Simulation summary

Calculations on cubic TiPdCoGa (space group F-43m) with hybrid DFT (HSE06) yield a lowest optical phonon at the zone centre (negative if imaginary) of 174.0 cm⁻¹.

Calculations on TlTeS (space group P1) with MACE-MPA-0 (machine-learned potential) yield a lowest optical phonon at the zone centre (negative if imaginary) of 31.20 cm⁻¹.

With DFT-PBEsol, we obtain for monoclinic Sr2SnPbSi (space group Pm) (+2.4% biaxial strain parallel to (010), zero out-of-plane strain) a lowest optical phonon at the zone centre (negative if imaginary) of 48.50 cm⁻¹.

With hybrid DFT (HSE06), we obtain for BaNb2O6 (space group C2/m) (-0.8% uniaxial strain along [001]) a lowest optical phonon at the zone centre (negative if imaginary) of 85.18 cm⁻¹.